r²SCAN+rVV10//rev-vdW-DF2 predicts that CHCHCHCHCH on Rh(111) (remark: the same calculation in rev-vdW-DF2 missed its lab check; the slab's lower magnetic state isn't used) has a formation energy (against CH4(g) and H2(g)) of 4.32 eV.
hybrid DFT (HSE06) predicts that F on O's site in amorphous InGaZnO4 (cooled at 3 K/ps) (at an O site originally bonded to Ga at 1.89 Å, Ga at 1.89 Å, Ga at 1.92 Å, Fermi level at the conduction band minimum, against ½F2 and ½O2) (remark: a learned potential made the glass; not checked against measurements; one site in one model; includes a lasting rearrangement of the glass) has a formation energy (charge +1) of -1.04 eV and a formation energy (charge -1) of 0.26 eV.
DFT (r2SCAN) gives an O vacancy near the interface of amorphous Al2O3 on amorphous InGaZn4O7 (2.6 Å into the amorphous InGaZn4O7 from interface 2, at a site bonded to 3 In, Fermi level at the VBM of amorphous InGaZn4O7, against O2 molecules) (remark: one site in one model; not converged with the cell's size; a lower structure may be missing; not checked against measurements) a formation energy (charge +2) of 0.87 eV.
RPBE//rev-vdW-DF2 predicts that Al(N(CH3)3) adsorbed on Mo(110) (remark: the same calculation in rev-vdW-DF2 missed its lab check) has a formation energy (against Al(s), CH4(g), NH3(g) and H2(g)) of 1.94 eV.
rev-vdW-DF2 gives Al(acac)I adsorbed on Al/Sc-terminated Al3Sc(111) (acac: acetylacetonate) (remark: this method missed its lab check; some starts fell apart, so it may be short-lived) a formation energy (against Al(s), CH4(g), H2O(g), HI(g) and H2(g)) of 0.97 eV.
RPBE//rev-vdW-DF2 predicts that CH₃C(C)C(C)CH₃ on Ru(10-11) (remark: the same calculation in rev-vdW-DF2 missed its lab check) has a formation energy (against CH4(g) and H2(g)) of 5.70 eV.
r²SCAN+rVV10//rev-vdW-DF2 gives CH3CH2C adsorbed on Si-terminated C54-TiSi2(111) (remark: the same calculation in rev-vdW-DF2 missed its lab check) a formation energy (against CH4(g) and H2(g)) of 2.70 eV.
RPBE//rev-vdW-DF2 gives CH2CH2OH adsorbed on Ir(111) (remark: the same calculation in rev-vdW-DF2 missed its lab check) a formation energy (against CH4(g), H2O(g) and H2(g)) of 2.41 eV.
DFT (r2SCAN) predicts that substitutional F on the O site in amorphous Ga-Zn-O (Ga:Zn = 1:5) (at an O site originally bonded to Ga at 1.80 Å, Ga at 1.82 Å, Zn at 1.96 Å, Fermi level at the conduction band minimum, against ½F2 and ½O2) (remark: a learned potential made the glass; not checked against measurements; one site in one model; a lower form of another sort isn't counted) has a formation energy (charge +1) of -0.05 eV.
DD-PBE0 predicts that one N atom replacing one O atom in amorphous In-Ga-Zn oxide (In:Ga:Zn atomic ratio 2:2:1) (at an O site originally bonded to Ga at 1.84 Å, Zn at 2.02 Å, In at 2.09 Å, Fermi level at the conduction band minimum, against ½N2 and ½O2) (remark: a learned potential made the glass; not checked against measurements, and a related check on crystals missed; one site in one model) has a formation energy (charge +1) of 5.93 eV and a formation energy (charge -1) of 3.86 eV.
r²SCAN+rVV10//rev-vdW-DF2 predicts that CH₂CHCHCHCHCHCC on Cu(111) (remark: the same calculation in rev-vdW-DF2 missed its lab check) has a formation energy (against CH4(g) and H2(g)) of 11.07 eV.
HSE06 (relaxed in HSE06) gives an interstitial N2 molecule in amorphous In-Zn oxide (In:Zn = 1:1) (at a site beside a void where it rests at charge 0 as an N2 molecule, with N bonded to no metal, and N bonded to no metal, Fermi level at the conduction band minimum, against N2 gas) (remark: a learned potential made the glass; not checked against measurements; without dispersion; one site in one model) a formation energy (charge 0) of 1.16 eV.
rev-vdW-DF2 gives Al(N(CH3)2)2 adsorbed on Al/Co-terminated CoAl(110) (remark: this method missed its lab check) a formation energy (against Al(s), CH4(g), NH3(g) and H2(g)) of 1.13 eV.
optB88-vdW//rev-vdW-DF2 predicts that CoH(PF3)2 adsorbed on Si-terminated CoSi2(111) (remark: the same calculation in rev-vdW-DF2 missed its lab check) has a formation energy (against Co(s), HF(g), PH3(g) and H2(g)) of -5.48 eV.
r²SCAN+rVV10//rev-vdW-DF2 predicts that MoO(NH3)Cl2 adsorbed on Mo/N-terminated β-Mo2N(001) (remark: the same calculation in rev-vdW-DF2 missed its lab check; some starts fell apart, so it may be short-lived) has a formation energy (against Mo(s), HCl(g), NH3(g), H2O(g) and H2(g)) of -5.62 eV.
hybrid DFT (HSE06) predicts that an intact O₂ molecule in the interstitial space of amorphous In–Ga–Zn oxide (In/Ga/Zn = 5/1/6) (at a site beside a void where it rests at charge 0 as a triplet O2 molecule, with O bonded to no metal, and O bonded to no metal, Fermi level at the conduction band minimum, against O2 gas) (remark: a learned potential made the glass; not checked against measurements, and a related check on crystals missed; without dispersion; one site in one model) has a formation energy (charge 0) of 1.36 eV and a formation energy (charge -1) of 0.58 eV.
RPBE//rev-vdW-DF2 predicts that SiIN(C(CH3)(NCH3))(CH3) adsorbed on Si-terminated IrSi(011) (axes b < a < c) (remark: the same calculation in rev-vdW-DF2 missed its lab check) has a formation energy (against CH4(g), NH3(g), SiH4(g), HI(g) and H2(g)) of 2.66 eV.
DFT (r2SCAN) gives O_i defect in amorphous In-Ga-Zn oxide, cation ratio In:Ga:Zn = 10:1:1 (mean over sites, Fermi level at the conduction band minimum, against ½O2) (remark: a learned potential made the glass; not checked against measurements, and a related check on crystals missed) a formation energy (charge 0) of 0.76 eV and a formation energy (charge -2) of -0.18 eV.
optB88-vdW//rev-vdW-DF2 gives CH₃CNHCH₃ adsorbate on Ni-terminated δ-Ni₂Si(100) (lattice axes b < a < c) (remark: the same calculation in rev-vdW-DF2 missed its lab check) a formation energy (against CH4(g), NH3(g) and H2(g)) of 2.16 eV.
optB88-vdW//rev-vdW-DF2 predicts that BF₂ on W(110) (remark: the same calculation in rev-vdW-DF2 missed its lab check) has a formation energy (against HF(g), BH3(g) and H2(g)) of -3.48 eV.
DFT (r2SCAN) predicts that interstitial O in amorphous Ga-Zn oxide (Ga:Zn = 1:2) (at a site where it rests at charge 0 as a peroxide ion, with O bonded to Zn at 1.97 Å, Zn at 2.04 Å, Zn at 2.20 Å, and O bonded to Zn at 2.01 Å, Ga at 2.20 Å, Zn at 2.50 Å, Fermi level at the conduction band minimum, against ½O2) (remark: a learned potential made the glass; not checked against measurements, and a related check on crystals missed; one site in one model) has a formation energy (charge 0) of 0.27 eV.
HSE06 (relaxed in HSE06) predicts that an intact O₂ molecule in the interstitial space of amorphous In–Ga–Zn oxide (In/Ga/Zn = 1/4/1) (at a site beside a void where it rests at charge 0 as a triplet O2 molecule, with O bonded to no metal, and O bonded to In at 2.62 Å, Fermi level at the conduction band minimum, against O2 gas) (remark: a learned potential made the glass; not checked against measurements, and a related check on crystals missed; without dispersion; one site in one model; includes a lasting rearrangement of the glass) has a formation energy (charge 0) of 1.69 eV.
r²SCAN+rVV10//rev-vdW-DF2 predicts that Al(C2H5)F adsorbed on Al-terminated Al3Ti(110) (remark: the same calculation in rev-vdW-DF2 missed its lab check) has a formation energy (against Al(s), CH4(g), HF(g) and H2(g)) of -1.22 eV.
r²SCAN+rVV10//rev-vdW-DF2 gives Ti(CH₂)(CH₃) adsorbed on TiN(100) exposing both N and Ti atoms (remark: the same calculation in rev-vdW-DF2 missed its lab check) a formation energy (against Ti(s), CH4(g) and H2(g)) of 1.67 eV.
rev-vdW-DF2 gives CH₃CCCCH₂ on CsCl-structured RuSi(110), mixed Ru/Si termination (remark: this method missed its lab check) a formation energy (against CH4(g) and H2(g)) of 6.11 eV.
optB88-vdW//rev-vdW-DF2 predicts that CH₃CHCH₂N(CH₃)CH₃ adsorbed on NiSi(111) exposing both Ni and Si atoms (remark: the same calculation in rev-vdW-DF2 missed its lab check) has a formation energy (against CH4(g), NH3(g) and H2(g)) of 2.40 eV.
r²SCAN+rVV10//rev-vdW-DF2 predicts that Ta(CH₃)Cl₂ on Si-terminated TaSi₂(10-12) (remark: the same calculation in rev-vdW-DF2 missed its lab check; the surface itself rearranges) has a formation energy (against Ta(s), CH4(g), HCl(g) and H2(g)) of -2.90 eV.
HISS gives Cl_i defect in amorphous In-Ga-Zn oxide, cation ratio In:Ga:Zn = 1:1:2 (at a site where it rests at charge -1 as a chloride ion, with Cl bonded to In at 2.59 Å, Zn at 2.71 Å, In at 2.90 Å, Fermi level at the conduction band minimum, against ½Cl2) (remark: a learned potential made the glass; not checked against measurements; one site in one model) a formation energy (charge -1) of -1.73 eV.
optB88-vdW//rev-vdW-DF2 predicts that cyclo[CH2CH2CH2CH2CH] adsorbed on Mo/Si-terminated tetragonal MoSi2(110) (remark: the same calculation in rev-vdW-DF2 missed its lab check) has a formation energy (against CH4(g) and H2(g)) of 3.36 eV.
RPBE//rev-vdW-DF2 predicts that AlHI on Al-terminated RuAl(100) (remark: the same calculation in rev-vdW-DF2 missed its lab check) has a formation energy (against Al(s) and HI(g)) of -1.50 eV.
RPBE//rev-vdW-DF2 predicts that CHCC adsorbed on Si-terminated NiSi2(111) (remark: the same calculation in rev-vdW-DF2 missed its lab check) has a formation energy (against CH4(g) and H2(g)) of 6.17 eV.
HISS predicts that near-interface oxygen vacancy in a-HfO₂/a-In₃GaZn₂O₈ (0.1 Å into the amorphous HfO2 from interface 2, at a site bonded to 2 Hf + 1 Zn, Fermi level at the VBM of amorphous In3GaZn2O8, against O2 molecules) (remark: one site in one model; not checked against measurements) has a formation energy (charge 0) of 5.87 eV.